[r²SCAN+rVV10] amorphous silicon oxynitride (N/(N+O) = 0.66) (remark: a learned potential made the glass; this method failed its lab check; its conductivities tend to be low): harmonic (Allen-Feldman) thermal conductivity at 600 K = 1.65 W/(m K)
[r²SCAN+rVV10] amorphous Ta₀.₄₂Te₀.₅₈O₂.₂₁ (remark: a learned potential made the glass): mass density ρm = 6.26 g/cm^3